{"formula": "Mg₂LaCa", "sg": "Fm3̄m", "xc": "PBEsol", "logarithmically averaged phonon energy ħω_log [meV]": 12.1, "defect-free London length λ_L [nm]": 66, "coherence length ξ of the defect-free superconductor [nm]": 1012, "λ × mean-squared phonon energy [meV²]": 102}